formula  symmetry  theory  result
Cd3Cs7Br13  I4/mcm  r2SCAN + SOC  valence spin splitting 0.00 meV; valence spin splitting coefficient α 0.00 eV Å; conduction spin splitting 0.00 meV; conduction spin splitting coefficient α 0.00 eV Å
CaSrLi2Cl6  R3  r2SCAN + SOC  valence spin splitting 0.00 meV; conduction spin splitting 0.00 meV
CdTlRbBr6  P312  r2SCAN + SOC  valence spin splitting 0.00 meV; conduction spin splitting 0.00 meV
tetragonal Na3PS4  P-421c  r2SCAN + SOC  valence spin splitting 0.00 meV; conduction spin splitting 0.00 meV
GaAgTl2F6  Fm-3m  r2SCAN + SOC  valence spin splitting 0.00 meV; valence spin splitting coefficient α 0.00 eV Å; conduction spin splitting 0.00 meV; conduction spin splitting coefficient α 0.00 eV Å
Hg3HfSe2Cl6  P-3m1  r2SCAN + SOC  valence spin splitting 0.00 meV; valence spin splitting coefficient α 0.00 eV Å; conduction spin splitting 0.00 meV; conduction spin splitting coefficient α 0.00 eV Å
In2(C2O4)(SeO3)2·4H2O  P-1  r2SCAN + SOC  valence spin splitting 0.00 meV; valence spin splitting coefficient α 0.00 eV Å; conduction spin splitting 0.00 meV; conduction spin splitting coefficient α 0.00 eV Å
C14H10N4  P-1  r2SCAN + SOC  valence spin splitting 0.00 meV; valence spin splitting coefficient α 0.00 eV Å; conduction spin splitting 0.00 meV; conduction spin splitting coefficient α 0.00 eV Å
Pb2Rh2O7  Fd-3m  r2SCAN + SOC  valence spin splitting 0.00 meV; valence spin splitting coefficient α 0.00 eV Å; conduction spin splitting 0.00 meV; conduction spin splitting coefficient α 0.00 eV Å
KCs2BP2  C2/m  r2SCAN + SOC  valence spin splitting 0.00 meV; valence spin splitting coefficient α 0.00 eV Å; conduction spin splitting 0.00 meV; conduction spin splitting coefficient α 0.00 eV Å
Rb4BrCl3  Cmmm  r2SCAN + SOC  valence spin splitting 0.00 meV; valence spin splitting coefficient α 0.00 eV Å; conduction spin splitting 0.00 meV; conduction spin splitting coefficient α 0.00 eV Å
Cd3(C4O4)2(OH)2  C2/m  r2SCAN + SOC  valence spin splitting 0.00 meV; valence spin splitting coefficient α 0.00 eV Å; conduction spin splitting 0.00 meV; conduction spin splitting coefficient α 0.00 eV Å
C16H21N3  Cc  r2SCAN + SOC  valence spin splitting 0.00 meV; conduction spin splitting 0.00 meV
Cu2Sr5N4  P4/ncc  r2SCAN + SOC  valence spin splitting 0.00 meV; valence spin splitting coefficient α 0.00 eV Å; conduction spin splitting 0.00 meV; conduction spin splitting coefficient α 0.00 eV Å
SrBaAs2  P-62m  r2SCAN + SOC  valence spin splitting 0.00 meV; valence spin splitting coefficient α 0.08 eV Å; conduction spin splitting 0.00 meV
C7H6Cu2I2N2  P21/c  r2SCAN + SOC  valence spin splitting 0.00 meV; valence spin splitting coefficient α 0.00 eV Å; conduction spin splitting 0.00 meV; conduction spin splitting coefficient α 0.00 eV Å